{"formula": "Na2YBiTe4", "sg": "P2/m", "case": "Pb substituting for Bi, 1 in 4", "xc": "DFT-LDA", "remark": "doubtful: it includes the strain energy of another functional's geometry", "energy of substitution [eV]": 0.47}
{"formula": "hafnium tantalum tin sulfide HfTaSn2S8", "sg": "C2/m", "case": "Ge dopant on a Sn site (Ge_Sn), on 1 of 4 sublattice sites", "xc": "r2SCAN+SOC", "remark": "doubtful: it includes the strain energy of another functional's geometry", "energy of substitution [eV]": 0.71}
{"formula": "Sc5CoZn4 intermetallic", "sg": "P4/mmm", "case": "Al dopant on a Zn site (Al_Zn) (8-fold site), on 1 of 16 sublattice sites", "xc": "DFT (PBEsol)", "energy of substitution [eV]": -0.13}
{"formula": "barium copper aluminum silicide BaCuAlSi2", "sg": "I-4m2", "case": "Sn dopant on a Si site (Sn_Si), on 1 of 10 sublattice sites", "xc": "r2SCAN+SOC", "remark": "doubtful: it includes the strain energy of another functional's geometry", "energy of substitution [eV]": -0.01}
{"formula": "SrIn6Ga2 intermetallic", "sg": "P4/mmm", "case": "Al dopant on a Ga site (Al_Ga), on 1 of 8 sublattice sites", "xc": "hybrid DFT (HSE06)", "energy of substitution [eV]": 0.31}
{"formula": "scandium bismuth indium oxide ScBi2InO6", "sg": "R3", "case": "Cd dopant on a Bi site (Cd_Bi) (site 2 of 2), on 1 of 8 sublattice sites", "xc": "DFT (r2SCAN)", "energy of substitution [eV]": 1.43}
{"formula": "SnGe2Si4", "sg": "C2", "case": "P dopant on a Si site (P_Si) (site 2 of 8), on 1 of 16 sublattice sites", "xc": "DFT (r2SCAN)", "energy of substitution [eV]": 0.51}
{"formula": "delafossite AgInO2", "sg": "R-3m", "case": "Sb substituting for In, 1 in 7", "xc": "r2SCAN+rVV10", "energy of substitution [eV]": 2.00}
{"formula": "Mg5Ga2", "sg": "C2/c", "case": "Cd substituting for Ga, 1 in 8", "xc": "hybrid DFT (HSE06)", "energy of substitution [eV]": 0.35}
{"formula": "scandium iron silicide ScFeSi", "sg": "P4/nmm", "case": "Co dopant on a Fe site (Co_Fe), on 1 of 8 sublattice sites", "xc": "DFT (r2SCAN)", "energy of substitution [eV]": -0.74}
{"formula": "calcium copper oxide CaCu6O8", "sg": "Fm-3m", "case": "N dopant on an O site (N_O), on 1 of 32 sublattice sites", "xc": "WC", "remark": "doubtful: it includes the strain energy of another functional's geometry", "energy of substitution [eV]": 2.97}
{"formula": "ordered LaGa0.5Al3.5", "sg": "P4mm", "case": "Y dopant on a La site (Y_La) (next to 12 Al and 4 Ga), on 1 of 8 sublattice sites", "xc": "PET-OMat-S (machine-learned potential)", "energy of substitution [eV]": 0.58}
{"formula": "Ba2GeSe4", "sg": "P21/m", "case": "Sn dopant on a Ge site (Sn_Ge), on 1 of 4 sublattice sites", "xc": "SOGGA", "remark": "doubtful: it includes the strain energy of another functional's geometry", "energy of substitution [eV]": 0.10}
{"formula": "Y6PAs5", "sg": "C2/m", "case": "Ba dopant on an Y site (Ba_Y) (site 1 of 2), on 1 of 18 sublattice sites", "xc": "OFR2", "remark": "doubtful: it includes the strain energy of another functional's geometry", "energy of substitution [eV]": 2.37}
{"formula": "CaSnO3", "sg": "R-3", "case": "Sr substituting for Ca, 1 in 6", "xc": "DFT (r2SCAN)", "energy of substitution [eV]": 0.39}
{"formula": "GeSi3C3Sn", "sg": "Pm", "case": "Bi dopant on a Sn site (Bi_Sn), on 1 of 4 sublattice sites", "xc": "vdW-DF-C09", "remark": "doubtful: it includes the strain energy of another functional's geometry", "energy of substitution [eV]": 1.36}
{"formula": "L12 Cu3Pd", "case": "Lu dopant on a Pd site (Lu_Pd), on 1 of 8 sublattice sites", "xc": "MACE-MPA-0 (machine-learned potential)", "energy of substitution [eV]": 0.10}
{"formula": "Co2AuSn4 intermetallic", "sg": "R-3m", "case": "Cu dopant on a Co site (Cu_Co), on 1 of 8 sublattice sites", "xc": "DFT-LDA", "remark": "doubtful: it includes the strain energy of another functional's geometry", "energy of substitution [eV]": 0.21}
{"formula": "niobium sulfide NbS", "sg": "P3m1", "case": "Pb dopant on a Nb site (Pb_Nb), on 1 of 18 sublattice sites", "xc": "r2SCAN+SOC", "remark": "doubtful: it includes the strain energy of another functional's geometry", "energy of substitution [eV]": 4.09}
{"formula": "lanthanum palladium oxide La2PdO2", "sg": "I4/mmm", "case": "Sr dopant on a La site (Sr_La), on 1 of 10 sublattice sites", "xc": "optB88-vdW", "remark": "doubtful: it includes the strain energy of another functional's geometry", "energy of substitution [eV]": 1.46}
{"formula": "barium magnesium germanide BaMg2Ge2", "sg": "I4/mmm", "case": "Pb dopant on a Mg site (Pb_Mg), on 1 of 10 sublattice sites", "xc": "DFT (r2SCAN)", "energy of substitution [eV]": 1.08}
{"formula": "Ru6IrAg intermetallic", "sg": "P4/mmm", "case": "Pt dopant on an Ag site (Pt_Ag), on 1 of 4 sublattice sites", "xc": "DFT (PBEsol)", "energy of substitution [eV]": -2.05}
{"formula": "Nb5Ga4 intermetallic", "sg": "P63/mcm", "case": "Li dopant on a Ga site (Li_Ga) (9-fold site), on 1 of 16 sublattice sites", "xc": "DFT (PBEsol)", "energy of substitution [eV]": 2.32}
{"formula": "ordered Cd0.6Hg0.4Se", "sg": "Cm", "case": "Sb dopant on a Se site (Sb_Se) (site 3 of 5), on 1 of 15 sublattice sites", "xc": "SCAN+rVV10", "remark": "doubtful: it includes the strain energy of another functional's geometry", "energy of substitution [eV]": 2.02}
{"formula": "ScVAu4", "sg": "P4/mmm", "case": "Zn substituting for Au (next to 5 Au, 4 Sc and 1 V), 1 in 16", "xc": "PET-OMat-S (machine-learned potential)", "energy of substitution [eV]": 0.49}
{"formula": "Ti2PtPdIn2 intermetallic", "sg": "P-6m2", "case": "Ga dopant on an In site (Ga_In) (next to 3 Pd, 2 Pt and 6 Ti), on 1 of 12 sublattice sites", "xc": "hybrid DFT (HSE06)", "energy of substitution [eV]": -0.50}
{"formula": "bridgmanite (MgSiO3)", "sg": "Pnma", "case": "Mo substituting for Mg, 1 in 8", "xc": "TPSS", "remark": "doubtful: it includes the strain energy of another functional's geometry", "energy of substitution [eV]": 7.16}
{"formula": "HfPd2In intermetallic", "sg": "P4/mmm", "case": "Mg dopant on an In site (Mg_In), +1.6% biaxial strain in the (001) plane (indexed on the ordered cell), 1 in 8", "xc": "DFT (r2SCAN)", "remark": "doubtful: it includes the strain energy of another functional's geometry", "energy of substitution [eV]": -0.21}
{"formula": "scheelite WCaO4", "case": "Sc dopant on a W site (Sc_W), on 1 of 8 sublattice sites", "xc": "DFT-LDA", "remark": "doubtful: it includes the strain energy of another functional's geometry", "energy of substitution [eV]": 5.16}
{"formula": "2H-TaS2", "case": "Mg dopant on a Ta site (Mg_Ta), on 1 of 8 sublattice sites", "xc": "r2SCAN+D3(BJ)", "energy of substitution [eV]": 2.06}
{"formula": "barium rhodium gallium arsenide BaRh2GaAs", "sg": "I4mm", "case": "Al dopant on a Ga site (Al_Ga), on 1 of 5 sublattice sites", "xc": "r2SCAN+SOC", "energy of substitution [eV]": 0.02}
{"formula": "alpha-MoB2", "sg": "P6/mmm", "case": "K substituting for Mo, 1 in 8", "xc": "hybrid DFT (HSE06)", "energy of substitution [eV]": 4.09}